Simulation summary

## La2MgCo in C2/m, No. 12
r²SCAN results
spectral width of the hyperbolic regime: 0.00 eV
mean imaginary dielectric constant ε₂ due to interband transitions at wavelengths of 800 to 2500 nm: 40

## K3Sc(BO3)2 in P-3m1
r2SCAN shifted to the HSE06 gap results
refractive index perpendicular to the c axis at 589 nm: 1.69
n (E ∥ c, λ = 589 nm): 1.63

## Ca2RhCu3Ga4 in P-4m2, No. 115
r²SCAN results
elastic shear modulus: 39.5 GPa
Young's modulus E: 103 GPa
Poisson's ratio ν: 0.30
volumetric mass density: 6.25 g/cm^3
bulk modulus −V(∂P/∂V): 86.6 GPa
A^U: 0.29

## Ba3LaAu4 in Pm, No. 6
r²SCAN results
Ba 5p PDOS per atom integrated over occupied states: 6.0
EF-referenced center of mass of the occupied Ba 5p partial DOS: -14.16 eV
La 5d PDOS per atom integrated over occupied states: 2.4
EF-referenced center of mass of the occupied La 5d partial DOS: -2.17 eV
La 4f PDOS per atom integrated over occupied states: 0.1
EF-referenced center of mass of the occupied La 4f partial DOS: -2.69 eV

## Ca3ZnON2 in P4/mmm
HSE06 results
computed direct band gap: 2.20 eV
computed electronic band gap Eg with SOC included: 1.47 eV

## Cs3BiF7 in Cm, No. 8
r²SCAN results
EFG Vzz (Bi): 8.46 ×10²¹ V/m²
(Vxx − Vyy)/Vzz at the Bi site: 0.31
absolute value of the nuclear quadrupole coupling constant of bismuth: 86.3 MHz
highest ν_NQR(Bi): 14.3 MHz

## Mg5Pd2Zn5 in Immm, No. 71
r²SCAN results
palladium 4d density of states at the Fermi energy per eV per palladium atom: 0.090
zinc 3d density of states at the Fermi energy per eV per zinc atom: 0.005

## LuNpO3 in Pnma, No. 62
r2SCAN+U results
mean Bader atomic volume of lutetium: 11.4 Å3
mean Bader atomic volume of neptunium: 18.9 Å3
mean Bader atomic volume of oxygen: 13.7 Å3